[r²SCAN+rVV10] a free-standing (101) film of 5 cation layers cut from tetragonal (P42/nmc) HfO2, indexed on a 3.6 × 3.6 × 5.2 Å cell, at -3% biaxial strain, bare (remark: not checked against measurements): in-plane stress along the cell's 6.92 Å edge (of the equally strained bulk crystal, positive if tensile) = 0.11 GPa, in-plane stress perpendicular to the cell's 6.92 Å edge (of the equally strained bulk crystal, positive if tensile) = 6.47 GPa, in-plane shear stress magnitude along the cell's 6.92 Å edge (of the equally strained bulk crystal) = 0.01 GPa, surface stress along the cell's 6.92 Å edge (positive if tensile) = -0.89 N/m, surface stress perpendicular to the cell's 6.92 Å edge (positive if tensile) = -4.16 N/m, magnitude of the shear surface stress along the cell's 6.92 Å edge = 0.02 N/m